DFT results

ZnTe (P42/mnm), +4.5% shear strain between [110] and [001] by r2SCAN+D3(BJ) => onset energy of strong light absorption (abs. coeff. 10/μm) 2.966 eV, reflectance at 589 nm 27.22 %, real refractive index (589 nm) 3.179, extinction coefficient at 589 nm 0.080, real refractive index (193 nm) 1.621, extinction coefficient at 193 nm 2.516 [expt.: unstrained ZnTe (cubic, F-43m): refractive index 2.99 (at 633 nm)]
ordered Cd0.5Zn0.5Se0.75Te0.25 (P3m1) by PBE0 => onset energy of strong light absorption (abs. coeff. 10/μm) 3.677 eV, reflectance at 589 nm 18.94 %, real refractive index (589 nm) 2.540, extinction coefficient at 589 nm 0.059, real refractive index (193 nm) 2.477, extinction coefficient at 193 nm 2.020
stillwellite-type CaBPO5 by HSE06 => onset energy of strong light absorption (abs. coeff. 10/μm) 9.072 eV, reflectance at 589 nm 5.794 %, real refractive index (589 nm) 1.634, extinction coefficient at 589 nm 0.000, real refractive index (193 nm) 1.763, extinction coefficient at 193 nm 0.000
ZnSb2SeSCl2 (Cm), on the lattice of HgSb2SeSCl2 by r²SCAN => onset energy of strong light absorption (abs. coeff. 10/μm) 2.045 eV, reflectance at 589 nm 30.36 %, real refractive index (589 nm) 3.342, extinction coefficient at 589 nm 0.584, real refractive index (193 nm) 1.293, extinction coefficient at 193 nm 1.837
NaIF6 (R-3m) by HSE06 => onset energy of strong light absorption (abs. coeff. 10/μm) 4.954 eV, reflectance at 589 nm 5.563 %, real refractive index (589 nm) 1.617, extinction coefficient at 589 nm 0.000, real refractive index (193 nm) 0.523, extinction coefficient at 193 nm 0.968
Cd2BiSbO6 (R-3) by HSE06 => onset energy of strong light absorption (abs. coeff. 10/μm) 3.882 eV, reflectance at 589 nm 13.28 %, real refractive index (589 nm) 2.146, extinction coefficient at 589 nm 0.000, real refractive index (193 nm) 2.170, extinction coefficient at 193 nm 0.800
ordered Cd0.75Hg0.25S (R3m), +3% biaxial strain parallel to (11-20), zero out-of-plane strain by HSE06 => onset energy of strong light absorption (abs. coeff. 10/μm) 2.827 eV, reflectance at 589 nm 19.20 %, real refractive index (589 nm) 2.504, extinction coefficient at 589 nm 0.344, real refractive index (193 nm) 2.653, extinction coefficient at 193 nm 1.383
TlZnI3 (C2/m) by r2SCAN+rVV10 => onset energy of strong light absorption (abs. coeff. 10/μm) 3.573 eV, reflectance at 589 nm 17.02 %, real refractive index (589 nm) 2.404, extinction coefficient at 589 nm 0.000, real refractive index (193 nm) 1.661, extinction coefficient at 193 nm 1.258
Ca2CdZnSe4 (Amm2) by r2SCAN50 => onset energy of strong light absorption (abs. coeff. 10/μm) 5.205 eV, reflectance at 589 nm 10.97 %, real refractive index (589 nm) 1.990, extinction coefficient at 589 nm 0.000, real refractive index (193 nm) 2.825, extinction coefficient at 193 nm 0.529
cubic K2ReCl6 by r²SCAN (remark: not the ground state) => onset energy of strong light absorption (abs. coeff. 10/μm) 3.442 eV, reflectance at 589 nm 10.97 %, real refractive index (589 nm) 1.991, extinction coefficient at 589 nm 0.000, real refractive index (193 nm) 1.730, extinction coefficient at 193 nm 0.513
CrSi2 (Fddd) by mBJ => onset energy of strong light absorption (abs. coeff. 10/μm) 0.915 eV, reflectance at 589 nm 50.07 %, real refractive index (589 nm) 4.342, extinction coefficient at 589 nm 2.499, real refractive index (193 nm) 2.346, extinction coefficient at 193 nm 3.942 [expt.: CrSi2 (P6222): refractive index 5.697 (at 13776 nm, polycrystalline film)]
AsF3 (Ama2) by GW (G₀W₀@HSE06) => onset energy of strong light absorption (abs. coeff. 10/μm) 9.973 eV, reflectance at 589 nm 3.297 %, real refractive index (589 nm) 1.444, extinction coefficient at 589 nm 0.000, real refractive index (193 nm) 1.538, extinction coefficient at 193 nm 0.000